Q: What does HSE06 give for Al$_{\mathrm{Sn}}$ in SnNb$_{4}$C$_{2}$P in P-6m2 (1 in every 4 substituted)?
A: The electronic density of states near the Fermi level (within about 0.4 eV) is 0.350 states/eV per atom.